r²SCAN+rVV10 run on chalcopyrite AgGaTe2 finished: largest principal value of the r2SCAN BTE lattice thermal conductivity tensor at room temperature = 1.59 W/(m·K)